Computed values

With HSE06 (on a learned potential's structures, which DFT didn't relax again where its forces were small, with any size correction from that potential's own relaxations, and in HSE06's lattice), we obtain for O12Sc4Zr3 (R3, No. 146) a lowest barrier to long-range interstitial Cu migration with the HSE06 hybrid functional of 3.91 eV. With the study of a defect (r²SCAN, against HSE06's band edges), we obtain for Cd on Ag's site in AgHF2 (I4/mcm) a defect formation energy for a midgap Fermi level, minimized over the allowed atomic chemical potentials of 0.37 eV. Calculations on As4Hf5 (P63/mcm, No. 193) with r2SCAN yield a formation energy of -0.89 eV/atom. Calculations on Rb5Gd2Sc3O10 (P2/c) with r²SCAN+rVV10 yield a theoretical band gap of 3.56 eV. Calculations on the Ga6LaPd(100) surface (P4/mmm, No. 123) with r2SCAN yield a γ_surf of 0.93 J/m2. Calculations on Ni8O7 (Pmmm, No. 47) with r2SCAN yield a volume per atom of 9.3 Å^3/atom. With r2SCAN, we obtain for CuS3SmSr (Pnma, No. 62) a formation energy of -1.94 eV/atom. Calculations on Al3BaLiN4 (P42/m, No. 84) with HSEsol yield a volume per atom of 11.8 Å^3/atom. With r²SCAN+rVV10, we obtain for SSn (Im-3, No. 204) a formation energy of -0.32 eV/atom. As measured, SSn (Pnma) has a formation enthalpy of -100 kJ/mol (298 K). With r2SCAN, we obtain for O2Ru (I41/amd, No. 141) a maximum local magnetic moment of 0.78 μB, a μ_0M_s of 0.00 T, an absolute DOS spin polarization at EF of 0.00 % and an energy of the lowest non-ferromagnetic order relative to the ferromagnetic state of -43 meV per magnetic atom. Calculations on LaAcO2(O2) (C2/m) with r²SCAN+rVV10 yield a theoretical band gap of 3.75 eV. With r2SCAN, we obtain for Ba3O6Y2 (Cmce, No. 64) a crystal density of 5.50 g/cm³, an energy relative to competing phases of 54 meV/atom and an atomisation energy per atom of 6.08 eV/atom.